Crystal, Space group, System, Functional, net magnetization [Bohr magnetons per atom]
Sc2TiZn6, P6/mmm, "(10-10) surface, 19.2 Å film", PBEsol, 0.02
(10-10) NiPtCo2Fe2 surface, "P-3m1, No. 164", 14.0 Å thick, r²SCAN+rVV10, 1.85